Simulation summary

[LDA] Ba2Au4ZnGaIn2 (C222) (remark: doubtful: it includes the strain energy of another functional's geometry): excess enthalpy over a mechanical mixture of I-4m2 BaAu2ZnIn and I-4m2 BaAu2GaIn = 1.565 meV atom⁻¹